TPSS run on Na2MgSe2 (#72), As-for-Se substitution (AsSe), 1 in 12 finished: net spin moment of the cell = 1 μB, largest spin moment on one atom = 0.322 μB
r²SCAN+rVV10 run on SnGeSi2O8 (#5), Sb-for-Ge substitution (SbGe), 1 in 4 finished: net spin moment of the cell = 1 μB, largest spin moment on one atom = 0.206 μB
r2SCAN meta-GGA run on GeSi9 (#160), Ga-for-Ge substitution (GaGe), 1 in 4 (remark: doubtful) finished: net spin moment of the cell = 0.484 μB, largest spin moment on one atom = 0.049 μB
GGA-PBEsol run on In4Ga2P3Sb3 (#25), Cd-for-In substitution (CdIn) (site 2 of 4), 12.5% Cd (remark: doubtful) finished: net spin moment of the cell = 0.259 μB, largest spin moment on one atom = 0.048 μB
PBE0 run on Al3PAsSb (#156), S-for-P substitution (SP), 1 in 4 (remark: doubtful) finished: net spin moment of the cell = 0.500 μB, largest spin moment on one atom = 0.007 μB
GGA-PBE run on MgZnSe2 (#156), neutral missing Mg atom (VMg) (site 2 of 3), 36-atom cell (remark: doubtful: the moment doesn't fit the electron count, so bands are partly filled on this k-mesh) finished: net spin moment of the cell = 0.999 μB, largest spin moment on one atom = 0.144 μB
r2SCAN meta-GGA run on B4 magnesium sulphide, As-for-S substitution (AsS), 4.17% As finished: net spin moment of the cell = 0.998 μB, largest spin moment on one atom = 0.329 μB
r2SCAN meta-GGA run on Sn3SSe5, Bi-for-Se substitution (BiSe) (site 3 of 5) in a sheet, 1 in 15 (remark: doubtful) finished: net spin moment of the cell = 1 μB
HSE06 hybrid DFT run on MnFe5Se6 (#164), In-for-Fe substitution (InFe) (site 2 of 3), 20% In finished: net spin moment of the cell = 5.474 μB, largest spin moment on one atom = 4.088 μB
r²SCAN+D3(BJ) run on GeSi3O8 (#5), N-for-O substitution (NO) (site 2 of 4), 12.5% N finished: net spin moment of the cell = 1 μB, largest spin moment on one atom = 0.600 μB
GGA-PBE run on Be2Zn3Se2Te3 (#8), Bi-for-Te substitution (BiTe) (site 2 of 3), 1 in 9 (remark: doubtful: the moment doesn't fit the electron count, so bands are partly filled on this k-mesh) finished: net spin moment of the cell = 0.556 μB, largest spin moment on one atom = 0.072 μB
GGA-PBEsol run on ferroelectric LiNbO3 (R3c), Sn substituting for Nb, 1 in 8 (remark: doubtful) finished: net spin moment of the cell = 1 μB
PBE+D3(BJ) run on InGa3Al2N6 (P3m1), Se substituting for N (site 5 of 6), 1 in 18 (remark: doubtful) finished: net spin moment of the cell = 0.112 μB, largest spin moment on one atom = 0.005 μB
mBJ run on sodium ferrate(IV) (#2), Mg-for-Na substitution (MgNa) (site 3 of 4), 6.25% Mg finished: net spin moment of the cell = 17 μB, largest spin moment on one atom = 3.992 μB
DFT-LDA run on MgZn3O4 (#156), In-for-Zn substitution (InZn) (site 2 of 3), 16.7% In (remark: doubtful) finished: net spin moment of the cell = 0.137 μB, largest spin moment on one atom = 0.028 μB
GGA-PBE run on In2AlP2As (#156), Ge-for-Al substitution (GeAl), 1 in 4 (remark: doubtful: the moment doesn't fit the electron count, so bands are partly filled on this k-mesh) finished: net spin moment of the cell = 0.667 μB, largest spin moment on one atom = 0.077 μB